## fourth transition state in the aqueous cleavage of the Hf-N bond of Hf(NH2)3-NHHf(NH2)3 (a cluster model of a nitrogen-rich nitride of Hf) by HF2⁻, 3 further explicit waters, etchant at 1 mol/L, a path on which the metal first binds the new group; at this point: H transfer
ωB97M-V/SMD//B3LYP-D4 results
Hf-N Wiberg bond order (bond to the leaving group): 0.30
intrinsic atomic orbital charge on the central Hf: 1.56 e
intrinsic atomic orbital charge on the leaving N: -0.98 e

## second intermediate in the aqueous cleavage of the Hf-N bond of HfF3-NH2 (a cluster model of the oxidised surface of a nitride of Hf) by H2O2 (keeping its O-O bond), 3 further explicit waters, etchant at 1 mol/L, a path on which the metal first binds the new group; at this point: with the bond whole and a new group other than water on the metal
ωB97M-V/SMD//B3LYP-D4 results
Hf-N Wiberg bond order (bond to the leaving group): 0.36
intrinsic atomic orbital charge on the central Hf: 1.80 e
intrinsic atomic orbital charge on the leaving N: -0.79 e

## first transition state in the aqueous cleavage of the Hf-N bond of HfF3-NHHf(OH)3 (a cluster model of the oxidised surface of a nitride of Hf) by H2O2 (keeping its O-O bond), 3 further explicit waters, etchant at 1 mol/L, a path on which the metal first binds the new group; at this point: Hf-O forms
ωB97M-V/SMD//B3LYP-D4 results
Hf-N Wiberg bond order (bond to the leaving group): 0.54
intrinsic atomic orbital charge on the central Hf: 1.92 e
intrinsic atomic orbital charge on the leaving N: -0.99 e
Hf-O Wiberg bond order (forming bond): 0.08